## Ta2Ru3Co3 (Pmmm, No. 47), shear strain of +2.25% between the [010] and [100] directions
PBEsol results
density of states within about 0.2 eV of the Fermi level: 1.106 states/eV per atom